Simulation summary

Measurements on K2O (Fm-3m) find a formation enthalpy of -86.4 kcal/mol (anti-fluorite, 298 K). When K2O [No. 225] is calculated with HSE06+D3, the formation energy is -1.18 eV/atom. When Hg2Mo2O7 [No. 2] is calculated with r²SCAN with independent particles and HSE06's gap, at 589 nm, the birefringence at 589 nm, if that lies below the direct gap is 0.300 and the refractive index at 589 nm, if that lies below the direct gap is 2.43. We ran r²SCAN, static, by perturbation theory on Li2ZnSiO4 [No. 31] and found that its powder's static d is 0.31 pm/V and its static d for like polarisations in the best direction is 0.71 pm/V. We ran HSE on LiBiOI2 [No. 129] and found that its calculated band gap is 2.14 eV.